Computed values

When K2 Pu2 Se6 U1 (space group C2/m, #12) is calculated with r2SCAN+rVV10, the mean electron effective mass is 3.00 m_e.

We ran r2SCAN on F6 Pb1 Rh1 Tl1 (space group P-31c, #163) and found that its mean electron effective mass is 3.60 m_e.